gas-phase DEA channel Ge(OH)₄ + e⁻ → Ge(OH)₃ + OH⁻; B2GP-PLYP-D3(BJ)//ωB97X-D3(BJ) (remark: not checked against measurements); thermochemical threshold Eth(0 K) 2.73 eV
the gas-phase dissociation Ni(CO)(PF3)⁻ → Ni(CO)⁻ + PF3; ωB97M-V//ωB97X-D3(BJ) (remark: not checked against measurements; the double hybrid and the other functionals disagree); energy change on dissociation at 0 K 1.78 eV
SiFI adsorbed on the (111) facet of CoSi₂ with Si as the terminating layer; rev-vdW-DF2; smallest bond length between Si of the adsorbate and Co of the surface 2.20 Å; d_min(Si_ads-Si_surf) 2.38 Å; r(F–Si) within the adsorbate 1.62 Å; r(Si–I) within the adsorbate 2.48 Å
gaseous As(OMe)3, name: trimethoxyarsine; ωB97M-V//ωB97X-D3(BJ) (remark: the ion is at best metastable); contribution of arsenic 4p atomic orbitals to the molecular orbital holding the excess electron in the relaxed anion 71 %; contribution of oxygen 2p atomic orbitals to the molecular orbital holding the excess electron in the relaxed anion 24 %; rms radius of the added electron's orbital at the anion equilibrium geometry 1.8 Å
the gas-phase reaction Hf(MeCp)2(CH3)2 + cyclo[CH2SiH2CH2SiH2] → Hf(CH2SiH2CH2SiH2CH3)(MeCp)2(CH3), second reactant: a molecular model of a carbosilane ring of two Si; surface modeled: a low-k organosilicate; ωB97X-D3(BJ); Hf Hirshfeld charge (product) 0.53 e; Hirshfeld partial charge on Si at the reaction center of the product 0.33 e
Au (Fm3̄m), H at an interstitial site, another low-energy configuration, H with 3 neighboring Au, 1.73 Å from the closest Au site of the perfect crystal; r²SCAN; nearest H–Au separation 1.83 Å
oxygen vacancy (V_O) in amorphous indium gallium zinc oxide with In:Ga:Zn = 1:4:1, model 5 (174 atoms/cell); HSE06 (relaxed in HSE06) + transition-state theory with r2SCAN prefactors (remark: a learned potential made the glass; not checked against measurements); log₁₀(D / cm² s⁻¹) at 100 °C for EF = E_CBM, including trapping at q = 0 -27.5; log₁₀(D / cm² s⁻¹) at 200 °C for EF = E_CBM, including trapping at q = 0 -21.8; log₁₀(D / cm² s⁻¹) at 300 °C for EF = E_CBM, including trapping at q = 0 -18.1; log₁₀(D / cm² s⁻¹) at 400 °C for EF = E_CBM, including trapping at q = 0 -15.5
free-standing Hf₀.₅Zr₀.₅O₂ slab (parent phase: non-polar orthorhombic Pbcn, orientation: (001), cation layers: 6), pristine surface, alternating planes of hafnium and zirconium, indexed using lattice parameters 5.0, 5.7 and 5.2 Å; r2SCAN+rVV10 (remark: the same calculation in HSE06 missed its lab check; the k-mesh can miss a band edge); bulk-referenced ionization potential (average of the two surfaces) 7.50 eV
gas-phase dissociative electron attachment e⁻ + InMe2(CH2SiMe3) → InMe(CH2SiMe3)⁻ + CH3; PBE0-D3(BJ)//ωB97X-D3(BJ) (remark: not checked against measurements); thermochemical threshold Eth(0 K) 1.22 eV
dissociative electron attachment to gas-phase RuCl₃Br yielding RuCl₃⁻ + Br; ωB97M-V//ωB97X-D3(BJ) (remark: not checked against measurements; a ground state's spin is unsure); thermochemical threshold Eth(0 K) -2.04 eV
CH₂OH on CO/Rh(111) at a precoverage of 9.9 CO/nm², cell cross-section 1.01 nm^2; rev-vdW-DF2; q_ads (Bader) 0.18 e; change in work function due to adsorption -0.39 eV; ω_max of the adsorbate (harmonic) 3420 cm-1
Mn-doped Σ9 (114)[11̄0] symmetric tilt grain boundary in bcc Mo, substituted for Mo, areal solute concentration 2.37 atoms/nm²; LDA (remark: the functionals differ on the solute's moment); magnetic moment of the Mn impurity 0.00 μB
the gas-phase dissociation Ta(NtBu)(NEt2)3 → Ta(NtBu)(NEt2)2 + NEt2; ωB97M-V//ωB97X-D3(BJ) (remark: not checked against measurements); bond cleavage energy at 0 K 3.98 eV
hydrogen-doped SnO₂ (space group P42/mnm) with 2.08% of the oxygen substituted (1.1×10²¹ dopant atoms/cm³), periodic neutral impurities, r2SCAN lattice of the undoped host, spin-orbit coupling neglected; HSE06 on r2SCAN geometries (remark: not checked against measurements); Fermi level position above the conduction band edge of the undoped host in the rigid-band approximation (RBA) at the same electron count 1.317 eV; g(EF) of the undoped host in the rigid-band model at equal electron concentration 1.7e+21 per eV per cm³
ScF3(100) at its fivefold site, reaction ScBr2* + F* + HBr(g) → ScBr3* + HF(g) at a top Sc atom (originally bonded to 5 F), 1.62 nm² cell; r2SCAN+rVV10 (remark: not checked against measurements; a state may be metastable); reaction energy ΔE for taking up the ligand 0.58 eV
periclase (MgO), Cu at an interstitial site, in the lowest-energy configuration along its migration path; HSE06 (remark: not checked against measurements); relaxation volume ΔV_rel of the +1 charge state, Fermi energy at the valence band edge 20.6 Å³; Ω_rel for q = +1 with EF at the conduction-band minimum 30.9 Å³
indium gallium oxide (amorphous, 1 In per 2 Ga), Ga atom (bonded to 5 O; 3.75 Å from the defect) at interstitial H (charge -1; as H on metal; nearest metals In at 1.9 Å, In at 1.9 Å, Ga at 2.7 Å, Ga at 2.8 Å and Ga at 3.3 Å); r²SCAN (remark: not checked against measurements; a learned potential made the glass; usually not the lowest form at this charge; without the cell's charged background, about 0.2 eV higher per unit of positive charge; with the core hole its sign may differ); Ga 1s BE shift (initial state only) vs. mean Ga BE of the defect-free film 0.17 eV; initial-state Ga 1s core-level binding energy shift relative to the same atom in the defect-free structure 0.05 eV
the second transition state in the aqueous cleavage of the Si-O bond of SiF-O at a corner of the cage Si4O6, whose other corners bear H (a cluster model of SiO2) by HF with H3O⁺, 3 further explicit waters, etchant at 1 mol/L, its parts already together, associative path; at this point: Si-O breaks and H transfer; ωB97M-V/SMD//B3LYP-D4; Wiberg bond index (WBI) for the Si-O bond to the departing group 0.37; IAO atomic charge at the Si centre 1.98 e; partial charge on the leaving oxygen from intrinsic atomic orbital analysis -0.93 e
a-Si₃N₄ surface bearing 4.3 NH₂ groups and 4.3 NH groups per nm², reaction N-[C4H8O]* + HfI4 → N-HfI3* + [C4H8O]I* at a full inhibitor layer of butanal (bound by butanal → C4H8O*; 0.9 per nm²), 10 Pa gas pressure, 1.16 nm² cell; transition-state theory on rev-vdW-DF2//r2SCAN+rVV10 (remark: not checked against measurements; an unconfirmed saddle; its edge-sharing tetrahedra may be unusually reactive; one patch of a glass that a learned potential made; the slab has a lower form; with estimated vibrations); log10 of the rate constant from the adsorbed state in s⁻¹ at 250 °C 2.9
acac adlayer on Al/Co-terminated CoAl(110), 0.91 nm² cell, acac: acetylacetonate; optB88-vdW//rev-vdW-DF2 (remark: not checked against measurements; the program warned about an electronic state); adlayer formation energy per adsorbate at 2.2 nm⁻², from CH₄(g), H₂O(g) and H₂(g) 3.33 eV
loss of F⁻ from TaH₂F₂ on gas-phase electron attachment to leave neutral TaH₂F; PBE0-D3(BJ)//ωB97X-D3(BJ) (remark: not checked against measurements); thermochemical threshold Eth(0 K) 3.30 eV
Ca5Pt3 (I4/mcm), r2SCAN structure; r2SCAN + SOC; mean Fermi velocity vF 4.68 ×10⁵ m/s
gas-phase reaction SiMe2Cl2 + NH3 → SiMeCl2(NH2) + CH4; transition-state theory on r2SCAN-D4//PBE0-D3(BJ) (remark: not checked against measurements; the barrier from the reactants' complex may be much higher); log10 of the pseudo-first-order rate constant in s⁻¹ at 100 Pa of co-reactant and 200 °C -18.1; log10 of the pseudo-first-order rate constant in s⁻¹ at 100 Pa of co-reactant and 300 °C -14.4; log10 of the pseudo-first-order rate constant in s⁻¹ at 100 Pa of co-reactant and 400 °C -11.9
M-phase (P21/c) HfO₂ (001) film with 6 layers of metal ions and vacuum on both sides, adsorbate density 2 H₂O/26 Å² on each face; HSE06 on r2SCAN+rVV10 geometries (remark: not checked against measurements); energy above the monoclinic bulk (space group P21/c), with H₂O referenced to the free molecule at 0 K 8.8 meV per cation